First-principles data

Crystal  Space group  Method  Energy of formation [eV/atom]
C$_3$Ti$_5$V  C2/m  DFT (r2SCAN)  -0.70
Co$_5$Ru$_2$Si  Pbam  DFT (r2SCAN)  0.01
Lu$_5$O$_{12}$Re$_2$  C2/m  DFT (r2SCAN)  -3.15
Ge$_3$NiY$_3$  C2/m  DFT (r2SCAN)  -0.91